Calculated properties

Task: estimate the optB88-vdW//rev-vdW-DF2 result for an adlayer of Cp on Mo/N-terminated β-Mo2N(001) (1.62 nm² cell) (remark: not checked against measurements; a forced packing, past saturation; the program warned about an electronic state).
Answer: integral formation energy per adsorbate at 4.3 nm⁻², CH4(g)/H2(g) references 4.69 eV and integral formation energy per adsorbate at 5.6 nm⁻², CH4(g)/H2(g) references 5.33 eV